MS0 run on TaNi₂Si₂ (space group Fmmm) finished: volume = 13 Å³ per atom